When CoO3Zn (C2/c, No. 15) is calculated with r2SCAN+U, the average phonon frequency of the Zn atoms is 187 cm-1, the average phonon frequency of the Co atoms is 346 cm-1 and the average phonon frequency of the O atoms is 487 cm-1.

We ran r2SCAN+U on ferrous pyrophosphate (P21/c, No. 14) and found that its average phonon frequency of the Fe atoms is 194 cm-1, its average phonon frequency of the P atoms is 644 cm-1 and its average phonon frequency of the O atoms is 517 cm-1.

When AlO4ScZn (Imma, No. 74) is calculated with DFT (r2SCAN), the average phonon frequency of the Zn atoms is 180 cm-1, the average phonon frequency of the Sc atoms is 309 cm-1, the average phonon frequency of the Al atoms is 391 cm-1 and the average phonon frequency of the O atoms is 474 cm-1.

We ran DFT (r2SCAN) on Si4Y5 (Pnma, No. 62) and found that its average phonon frequency of the Y atoms is 134 cm-1 and its average phonon frequency of the Si atoms is 243 cm-1.

When O6Ru2Sr (P-31m, No. 162) is calculated with DFT (r2SCAN), the average phonon frequency of the Sr atoms is 121 cm-1, the average phonon frequency of the Ru atoms is 253 cm-1 and the average phonon frequency of the O atoms is 434 cm-1.

When Cu2H2NaO10Se2 (C2/m, No. 12) is calculated with DFT (r2SCAN), the average phonon frequency of the Na atoms is 126 cm-1, the average phonon frequency of the Cu atoms is 231 cm-1, the average phonon frequency of the H atoms is 1679 cm-1, the average phonon frequency of the Se atoms is 326 cm-1 and the average phonon frequency of the O atoms is 447 cm-1.

When AgZnF5 (P-1) is calculated with DFT (r2SCAN), the average phonon frequency of the Ag atoms is 197 cm-1, the average phonon frequency of the Zn atoms is 193 cm-1 and the average phonon frequency of the F atoms is 282 cm-1.

When MnSSe (R3m, No. 160) is calculated with r2SCAN+rVV10, the mean phonon frequency is 207 cm-1, the Debye temp. (from avg. phonon frequency) is 397 K, the largest gap in the phonon spectrum is 27 cm-1, the zero-point vibrational energy is 38.5 meV/atom and the specific heat at constant volume at 298 K is 0.411 J/g·K.